Calculated properties

MnCoNi2 (Pmmm), +0.75% uniaxial strain along [010] by LDA → total magnetic moment per atom 1.4 Bohr magnetons per atom
CoNiO2 (R-3m) by PBEsol → total magnetic moment per atom 0.2 Bohr magnetons per atom
La2Mn3FeSi4 (P-4m2) by PBE → total magnetic moment per atom 0.6 Bohr magnetons per atom
NaVS2 (C2/m), +4.5% biaxial strain in the (001) plane, other dimensions held by PBE → total magnetic moment per atom 0.0 Bohr magnetons per atom
VIrSb (Pbca) by PBE → total magnetic moment per atom 0.0 Bohr magnetons per atom
VMoN2 (P4/mmm) by PBEsol → total magnetic moment per atom 0.1 Bohr magnetons per atom
MgCu2-type YFe2, -4.5% biaxial strain in the (111) plane by RPBE → total magnetic moment per atom 1.0 Bohr magnetons per atom; vs expt.: unstrained YFe2 (Fd-3m): saturation moment per atom = 0.97 μB
Bi2RuFeO6 (R3) by PBE+U → total magnetic moment per atom 0.6 Bohr magnetons per atom
TiVO4 (P2_1/c) by TPSS → total magnetic moment per atom 0.2 Bohr magnetons per atom
BaBi2Mn2O8 (R-3) by r2SCAN → total magnetic moment per atom 0.0 Bohr magnetons per atom
MnIr3 (Cmcm), -2% biaxial strain in the (001) plane by PBEsol → total magnetic moment per atom 0.0 Bohr magnetons per atom
KPrH2 (P-3m1) by r2SCAN → total magnetic moment per atom 0.8 Bohr magnetons per atom
HFeSe2 (P-1) by PBEsol → total magnetic moment per atom 0.0 Bohr magnetons per atom
CaCu5-type lanthanum pentanickel, +1.6% biaxial strain in the (0001) plane, other dimensions held by PBEsol → total magnetic moment per atom 0.2 Bohr magnetons per atom
L10 MnPd, +3.6% shear strain between [100] and [001] by LAK → total magnetic moment per atom 0.0 Bohr magnetons per atom
V2S5 (P2/m), at 1.5 GPa by PBE → total magnetic moment per atom 0.1 Bohr magnetons per atom
Li4CuNiO4 (Aea2) by r2SCAN → total magnetic moment per atom 0.3 Bohr magnetons per atom
bcc iron (Im-3m) by PBEsol → total magnetic moment per atom 2.1 Bohr magnetons per atom; vs expt.: saturation moment per atom = 2.22 μB (ground state)
FeNiO2 (P4/mmm), -0.75% biaxial strain in the (001) plane by PBE → total magnetic moment per atom 1.5 Bohr magnetons per atom
Cr2OSeBr2 (Pmm2), on the lattice of Cr2OSBr2 by rev-vdW-DF2 → total magnetic moment per atom 1.0 Bohr magnetons per atom
Ge2Cr2O5 (P-3m1) by rev-vdW-DF2 → total magnetic moment per atom 0.5 Bohr magnetons per atom
LiAgMn2O4 (P2/m), spins alternating (001) planes by PBE → total magnetic moment per atom 0.0 Bohr magnetons per atom
Cd2V3NiO8 (P-1) by PBE+U → total magnetic moment per atom 0.5 Bohr magnetons per atom
La2FeScO6 (P4/mmm), at 20 GPa by AM05 → total magnetic moment per atom 0.2 Bohr magnetons per atom
RbGd2CuS4 (Cmcm) by PBE+U → total magnetic moment per atom 0.0 Bohr magnetons per atom
cubic CaVO3, at 9 GPa by LDA (remark: doubtful) → total magnetic moment per atom 0.0 Bohr magnetons per atom
PbMnCl2I2, sheet, +4.8% biaxial strain in its plane by HSE03 → total magnetic moment per atom 0.8 Bohr magnetons per atom
Sr3CoFe2O6 (P4/mmm) by r²SCAN+rVV10 → total magnetic moment per atom 0.8 Bohr magnetons per atom
LiGdO2 (I4_1/amd) by PBEsol → total magnetic moment per atom 1.8 Bohr magnetons per atom
MnCoNi6 (R-3m) by r2SCAN → total magnetic moment per atom 1.2 Bohr magnetons per atom
V4SSeTe6, 2D sheet by LDA → total magnetic moment per atom 0.1 Bohr magnetons per atom
HfTiV2O8 (Cmm2) by HSE06 → total magnetic moment per atom 0.2 Bohr magnetons per atom